Simulation summary

Within HSE06, Co3GaAl2 [P4/mmm] is found to have a calculated band gap of 0.00 eV.
FeB-type hafnium monosilicide [#62] was studied in OFR2, where its calculated band gap equals 0.00 eV.
Within rev-vdW-DF2, orthorhombic MgLaY [#63] is found to have a calculated band gap of 0.00 eV.
Within r2SCAN, tetragonal MgCd2S3 [#119] is found to have a calculated band gap of 2.20 eV.